Task: estimate the r²SCAN result for As2In3Sb [Immm].
Answer: atomic volume 24.7 Å^3/atom

Q: What does PET-MAD-S 1.6 (machine-learned potential) give for B4CoFe2La2Pt [C222] (-1.5% [001] uniaxial strain)?
A: The energy difference ΔE with respect to the unstrained lattice is 2.202 meV atom⁻¹ and the longitudinal stress in uniaxial tension (+) or compression (−) is -3.403 GPa.

Q: What does SG4 give for Ag2Ba [P6/mmm]?
A: The heat of formation is -0.19 eV atom⁻¹.

Q: What does TASK give for HgZn3S4 [P3m1] (+2% biaxial strain in the (0001) plane, other dimensions held)?
A: The theoretical bandgap is 2.02 eV.

Q: What does PBEsol+DMFT give for Al5TiZn2 [C2/m] ((010) in-plane biaxial strain of +2%, no out-of-plane cell relaxation)?
A: The largest long-lived d-shell local moment in the paramagnetic state is 0.113 Bohr magnetons, the largest equal-time local magnetic moment of any d shell is 1.674 Bohr magnetons and the QP mass enhancement is 1.069.

Task: estimate the r2SCAN+SOC result for BaPRu2Si [I4mm] (-1% [001] uniaxial strain).
Answer: near-Fermi-level density of states (DOS, window half-width ≈ 0.2 eV) 0.403 states/eV per atom, energy difference ΔE with respect to the unstrained lattice 0.314 meV atom⁻¹ and longitudinal stress in uniaxial tension (+) or compression (−) -0.590 GPa

Task: estimate the r²SCAN result for Cr2Fe5Pd3 [P2/m] (+1.12% shear strain between [001] and [010]).
Answer: shear stress τ 0.805 GPa

Task: estimate the optB88-vdW result for KNi2P2Sb2 [Immm] (sheared by +1.5% between the [010] and [001] axes).
Answer: near-Fermi-level density of states (DOS, window half-width ≈ 0.2 eV) 0.428 states/eV per atom

Q: What does LDA give for F9FeTi2 [P-3m1]?
A: The near-Fermi-level density of states (DOS, window half-width ≈ 0.4 eV) is 0.461 states/eV per atom, the spin polarization P close to the Fermi level is -81.11 % and the maximum atom-resolved spin moment is 3.610 Bohr magnetons.

Q: What does SCAN+rVV10 give for AuIn2Mg2PdZr2 [P-4m2]?
A: The atomic volume is 19.2 Å^3/atom.

Q: What does SevenNet-l3i5 (machine-learned potential) give for Hg3Pb3S2Se4 [Cm]?
A: The G_H is 5.41 GPa, the Young's modulus (Voigt–Reuss–Hill average) is 15.13 GPa, the VRH Poisson's ratio is 0.399, the polycrystalline longitudinal sound velocity is 2.184 km/s, the transverse wave speed c_T in a polycrystalline solid is 0.896 km/s and the Debye temperature Θ_D from the average sound velocity is 94.20 K.

Task: estimate the HSE06 result for HfNiC2 [P4/nmm].
Answer: bulk modulus B 250 GPa

Task: estimate the PBEsol result for CoTa4 [Ibam].
Answer: near-Fermi-level density of states (DOS, window half-width ≈ 0.2 eV) 0.885 states/eV per atom

Q: What does PBEsol give for AlGaMgS3Se [Cc]?
A: The hole conductivity effective mass (directional harmonic mean) is 0.908 m_0 and the ΔE relative to the P1 configuration is 38.99 meV atom⁻¹.

Q: What does r²SCAN give for Cd4HgS4Te [Cm] (biaxially strained by +0.8% in the (001) plane)?
A: The theoretical lowest direct band-gap energy E_dir is 0.580 eV.

Task: estimate the r2SCAN-L result for Cu2PtSc [P4/mmm].
Answer: atomic volume 14.9 Å^3/atom